First-principles data

Crystal, Case, Method, Remark, "E_b,H (positive if bound) w.r.t. interstitial H 4.9 Å into GaN at E_F = E_V(GaN) [eV]", "Dissociation energy to interstitial H 4.9 Å inside the GaN, Fermi level at the middle of the GaN band gap [eV]", "Binding energy (positive if bound) relative to interstitial H 4.9 Å into the GaN, Fermi level at the CBM of GaN [eV]"
Mg on Ga's site with added H near the interface of Si3N4 on the polar faces of GaN, "3.2 Å deep in GaN, interface 1, Ga-face (0001) GaN/Si3N4", HSE, one site in one model; its depth differs with its charge; not checked against measurements, 1.57, 1.57, 1.57